Mn3CrRu4 in Im-3m by AM05 → volume 12.7 Å³ per atom
Zr3S3Se2Te in Cm, (001) in-plane biaxial strain of -1.5% by rVV10 → volume 25.3 Å³ per atom